Computed values

Task: estimate the r²SCAN result for an O atom (bonded to 1 In and 2 Ga; 2.93 Å from the defect) at an O vacancy holding two H (charge +2; as one H on metal and a hydroxyl; the missing O was bonded to 3 In and 1 Zn; nearest metals In at 2.0 Å, In at 2.3 Å, In at 2.4 Å, Zn at 2.4 Å and Zn at 3.0 Å) in amorphous InGaZnO4 (remark: such values missed their lab check; a learned potential made the glass).
Answer: nuclear quadrupole coupling constant C_Q of ¹⁷O -4.44 MHz and electric field gradient asymmetry parameter 0.80